1. Al/Ta co-doped tetragonal HfO2 (P42/nmc) with 12.5% Al and 12.5% Ta on the cation sites, fully relaxed, single Hf24Al4Ta4O64 SQS: r²SCAN+rVV10 (remark: this method missed its lab check; the tetragonal cell is distorted, and is tetragonal only on average) ΔE vs. Pca2_1 2.3 meV per formula unit
2. rupture of the Si–N bond of SiF3-N(SiH3)2 (a model cluster for silicon nitride) by a water molecule with the aid of ethane-1,2-diamine in aqueous solution, with 3 extra explicit water molecules and 1 M etchant, via an associative route: PBE0-D3(BJ)/SMD//B3LYP-D4 (remark: this method missed its lab check) Gibbs free energy of the fourth intermediate (adduct) relative to the separated reactants at 25 °C -24.8 kJ/mol, relative Gibbs energy of transition state 5 (Si–N scission, 25 °C, separated reactants = 0) -24.2 kJ/mol, product-complex free energy at 25 °C, referenced to the free reactants -77.8 kJ/mol
3. Al(NMe2)3 adsorbed on α-cristobalite SiO2(101) with 2.4 OSiMe3 and 2.4 OH per nm², molecular adsorbate, areal density 0.61 nm⁻²: r²SCAN+rVV10 (remark: distant slab atoms move, so it may depend on the cell's size; one of several forms of this termination) adsorbate net charge from Bader analysis 0.09 e, adsorption-induced vacuum level shift -0.16 eV
4. amorphous InGaZnO4, O atom (neighbours Ga at 1.86 Å (which has 4 O), Zn at 1.98 Å (4 O), Zn at 2.01 Å (3 O); 3.25 Å from the defect) at an O vacancy (charge +1; the missing O was bonded to 2 Ga and 2 Zn; nearest metals Ga at 1.6 Å, Zn at 1.9 Å, Zn at 2.4 Å, Ga at 2.4 Å and Zn at 3.5 Å): HSE06 on r²SCAN geometries (remark: a learned potential made the glass; this form is never the stable one in HSE06) s-orbital spin population in the atom's PAW sphere 0.005 electrons, p spin population ρ_p inside the atom's PAW sphere 0.045 electrons
5. self-trapped holes (a peroxide at charge +2) in amorphous In-Ga oxide (In:Ga = 3:1), on atoms within a few Å of an O site at the top of the valence band, originally bonded to Ga at 1.82 Å, In at 2.06 Å, In at 2.10 Å, Fermi level at the conduction band minimum, against the perfect film: r²SCAN (remark: a learned potential made the glass; not checked against measurements, and a related check on crystals missed; one site in one model) formation energy of the defect in the +2 charge state 1.72 eV
6. gas-phase reaction Ru(C6H6) + Si(NH2)4 → RuH(NHSi(NH2)3)(C6H6), second reactant: a molecular model of an amino group; surface modeled: silicon nitride: PW6B95-D3(BJ)//ωB97X-D3(BJ) (ωB97X-V for some structures) (remark: not checked against measurements; the new group bends back onto the metal, which a surface may not allow) ΔH_r(T = 298 K) -188.2 kJ/mol
7. gaseous niobium pentafluoride (NbF5), Nb atom (bonded to 5 F), free gas-phase molecule: RPBE ΔSCF on r²SCAN+rVV10 geometries (remark: its lab check passed, but lacked some of these elements; less sure for a transition metal in a compound) Nb 3d5/2 CLS relative to Nb coordinated to 5 Cl in an isolated NbCl5 molecule 2.32 eV
8. Cu replacing Al at the coincidence heterointerface of Al3Sc(111) and the Ta-terminated (0001) face of WC-prototype TaN, Γ = 1/0.87 atoms/nm², 1:4 interface supercell, twisted by 0°, TaN lattice strained -1.6% and -1.6%: GGA-PBEsol (remark: not checked against measurements; an idealized interface, with no sites tried inside the TaN) lowest segregation energy, referenced to a substitutional site in bulk Al3Sc (negative values favour segregation) 0.29 eV
9. bare TiN(100), dicarbonyl(methylcyclopentadienyl)(nitrosyl)molybdenum adsorbed on a full inhibitor layer of butanethiol (bound by BuSH → C4H9S* + ½ H2; 5.6 per nm²), less one molecule per cell,, 1.78 nm² cell: r²SCAN+rVV10 (remark: not checked against measurements; the reference layer relaxed to a lower form) molecular adsorption energy, E(surface + molecule) − E(surface) − E(molecule) -0.58 eV
10. polar orthorhombic (Pca21) ZrO2, (101) film at +3% biaxial strain, single domain, axis 1 the long one and 3 along the polarization as counted from fluorite: r²SCAN+rVV10 (remark: not checked against measurements; functionals disagree widely) piezoelectric modulus e33 -2.49 C/m²
11. the reaction SiClF3* → SiF3* + Cl* on Si/Ti-terminated C54-TiSi2(131) (axes a < b < c): harmonic transition-state theory on r²SCAN+rVV10//rev-vdW-DF2 (remark: the same calculation in rev-vdW-DF2 missed its lab check on barriers) decadic logarithm of the forward rate coefficient in s⁻¹ at 200 °C 10.5, decadic logarithm of the forward rate coefficient in s⁻¹ at 300 °C 10.9, decadic logarithm of the forward rate coefficient in s⁻¹ at 400 °C 11.1, log10(k_rev/s⁻¹) at 300 °C, per site at unit coverages -5.8, log10 of the reaction probability per incident gas molecule at 300 °C -0.1
12. amorphous Ga2O3, Ga atom (neighbours O at 1.82, 1.83, 1.87 and 1.88 Å; nearest metal Ga at 2.90 Å; 4.58 Å from the defect) at an O vacancy holding one H (charge 0; as H on metal; the missing O was bonded to 4 Ga; nearest metals Ga at 1.6 Å, Ga at 2.0 Å, Ga at 2.2 Å, Ga at 2.2 Å and Ga at 3.3 Å): LAK on r²SCAN geometries (remark: a learned potential made the glass; it may ionize in a larger cell; this form is never the stable one in HSE06) s-orbital spin population in the atom's PAW sphere 0.005 electrons, p spin population ρ_p inside the atom's PAW sphere 0.005 electrons, d-projected spin population within the atomic PAW sphere 0.001 electrons
13. diamond cubic Si (No. 227), interstitial H atom next to an interstitial Fe atom (H_i–Fe_i), charge +2, spin 3/2, about Cs symmetry, nucleus: Si with 4 Si at 2.35 to 2.41 Å and 1 Fe at 2.77 Å, 2.77 Å from the atom with the most spin, mean of 2 alike: HSE (remark: the isotropic part lacks core polarization) ²⁹Si principal hyperfine coupling constant (smallest in magnitude) -4.65 MHz, ²⁹Si A-tensor principal component of second-largest magnitude -5.11 MHz, largest-magnitude principal value of the ²⁹Si hyperfine tensor -6.13 MHz
14. polar orthorhombic (Pca21) HfO2, (001) film at 0% biaxial strain, uniform polarization reversal with the polar and spacer layers swapping roles: r²SCAN+rVV10 (remark: this method missed its lab check; real films switch at far lower fields) intrinsic coercive field from the maximum slope of the switching path, forward 19.9 MV/cm, homogeneous-switching coercive field from the path's steepest slope, backward 19.5 MV/cm
15. perovskite BaTiO3 supercell of 8 formula units with 1 Ba replaced by Ti and another 1 Ba removed, lowest-energy configuration found, zero stress: DFT-LDA (remark: not checked against measurements) energy relative to 0.75 perovskite BaTiO3 + 0.375 rutile TiO2 388.3 meV per formula unit
16. HfO4Zr (No. 7), interstitial H atom next to O-site C (H_i–C_O), chemically ordered alloy, most stable configuration at every charge state: r²SCAN (remark: not checked against measurements) min eig(P_ij), elastic dipole tensor, q = -3, E_F − E_VBM = 0 (positive for expansion) 5.5 eV, intermediate principal value of the elastic dipole tensor (positive = expansive) for charge state -3, Fermi level at the VBM 18.2 eV, maximum principal elastic dipole, charge -3, E_F − E_VBM = 0 (positive for expansion) 24.8 eV